First-principles data

1. CaLa₂Cu₂ (P4/mbm): DFT-r2SCAN field gradient Vzz (Ca) 1.21 ×10²¹ V/m², field gradient's asymmetry (Ca) 0.00, quadrupole coupling size (Ca) 1.20 MHz, highest NQR line (Ca) 0.257 MHz, field gradient Vzz (La) -4.09 ×10²¹ V/m², field gradient's asymmetry (La) 0.31
2. Hf₂NbCu (P4/mmm): DFT-r2SCAN field gradient Vzz (Hf) 11.4 ×10²¹ V/m², field gradient's asymmetry (Hf) 0.00, quadrupole coupling size (Hf) 926 MHz, highest NQR line (Hf) 199 MHz, field gradient Vzz (Nb) 8.27 ×10²¹ V/m², field gradient's asymmetry (Nb) 0.00
3. Tl₂VBr₄F₂ (I4/mmm): r2SCAN+U+rVV10 field gradient Vzz (Br) 19.5 ×10²¹ V/m², field gradient's asymmetry (Br) 0.05, quadrupole coupling size (Br) 146 MHz, highest NQR line (Br) 73.0 MHz, field gradient Vzz (F) 3.02 ×10²¹ V/m², field gradient's asymmetry (F) 0.00
4. Cu2AsF6 (C2/c): r2SCAN+U+rVV10 field gradient Vzz (Cu) -9.08 ×10²¹ V/m², field gradient's asymmetry (Cu) 0.03, quadrupole coupling size (Cu) 48.3 MHz, highest NQR line (Cu) 24.2 MHz, field gradient Vzz (As) -25.6 ×10²¹ V/m², field gradient's asymmetry (As) 0.14
5. FeH₂P₃O₁₀ (P2₁/c): r2SCAN+U field gradient Vzz (Fe) -2.36 ×10²¹ V/m², field gradient's asymmetry (Fe) 0.72
6. Rb2WO2F4 (C2/m): DFT-r2SCAN field gradient Vzz (O) -5.76 ×10²¹ V/m², field gradient's asymmetry (O) 0.01, quadrupole coupling size (O) 3.57 MHz, highest NQR line (O) 1.07 MHz, field gradient Vzz (F) -7.92 ×10²¹ V/m², field gradient's asymmetry (F) 0.95
7. Sr₂YWO₆ (P2₁/c): r2SCAN+U field gradient Vzz (W) 17.4 ×10²¹ V/m², field gradient's asymmetry (W) 0.63
8. Sc4MgRhCu2 (R-3m): DFT-r2SCAN field gradient Vzz (Mg) -0.92 ×10²¹ V/m², field gradient's asymmetry (Mg) 0.00, quadrupole coupling size (Mg) 4.40 MHz, highest NQR line (Mg) 1.32 MHz, field gradient Vzz (Rh) 4.28 ×10²¹ V/m², field gradient's asymmetry (Rh) 0.00